Simulation summary

formula & symmetry & case & functional & remark & result \\
\hline
TiSe$_{2}$ & - & nanosheet, isotropic in-plane strain of -0.5% & GFN1-xTB (tight binding) & - & strain energy 0.289 meV atom⁻¹; average in-plane stress σ$_{2D}$ (+ tensile, − compressive) -0.200 N/m \\
Mg2AuAg & Fm-3m & -3% biaxial strain in the (111) plane & DFT-PBE & doubtful & strain energy 17.13 meV atom⁻¹ \\
ordered Ga$_{0.5}$Al$_{0.5}$P & P3m1, #156 & external pressure of 20 GPa & GFN1-xTB (tight binding) & - & average volume per atom 18 Å³/atom \\
LaYLu$_{2}$O$_{6}$ & Pm, #6 & ε = +2% along [100], all other strain components zero & revTPSS & - & hole conductivity effective mass (directional harmonic mean) 0.973 mₑ; strain energy -7.741 meV atom⁻¹; longitudinal stress in uniaxial tension (+) or compression (−) 3.580 GPa \\
K2La2Sb2O & Imm2 & - & DFT-PBE & - & calculated band gap 0.0 eV \\
ordered In$_{0.5}$Ga$_{0.5}$Se & - & nanosheet, isotropic in-plane strain of +2% & DFT-PBEsol & doubtful & IP 5.9 eV \\
Ba$_{6}$Y$_{2}$Co$_{4}$O$_{15}$ & C2, #5 & - & PBE+U & - & net spin moment 0.0 μB/atom \\
dolomite-type MgCdC$_{2}$O$_{6}$ & R$\bar{3}$, #148 & applied [1$\bar{1}$00]–[0001] shear of +5.4% & DFT-PBE & - & CBM effective mass 0.89 mₑ \\
ordered Hf$_{0.25}$Ti$_{0.75}$O$_{2}$ & Immm, #71 & - & DFT-PBE & - & hole conductivity effective mass (directional harmonic mean) 2.769 mₑ \\
Y2HfSiO7 & Cm & -0.5% uniaxial strain along [001] & DFT-PBE & - & calculated E$_{g}$ (direct) 5.052 eV \\
TaIrSi2 & Pmn21 & - & DFT-r2SCAN & - & electronic density of states near the Fermi level (within about 0.2 eV) 0.354 states/eV per atom \\
HfZrTi$_{2}$O$_{8}$ & C2/m, #12 & - & DFT-PBE & - & hole conductivity effective mass (directional harmonic mean) 1.915 mₑ \\
W2MoSi6 & C2/m & - & BLYP & doubtful: it includes the strain energy of another functional's geometry & E$_{form}$ 0.0 eV atom⁻¹ \\
Sb$_{2}$Se$_{3}$ & Pnma, #62 & under biaxial strain of -1.5% in the (100) plane & PET-MAD-S 1.6+D3(BJ) (machine-learned potential) & - & strain energy 2.397 meV atom⁻¹; avg. in-plane stress (+ = tension) -0.916 GPa \\
Ag$_{2}$PtGa & F$\bar{4}$3m, #216 & - & SevenNet-0 (machine-learned potential) & without LO-TO splitting & highest optical phonon frequency at Γ 147 1/cm \\
BaSi & Cmcm, #63 & - & DFT-PBEsol & - & frequency of the lowest Γ-point optical mode (negative values denote imaginary frequencies) 75.43 1/cm \\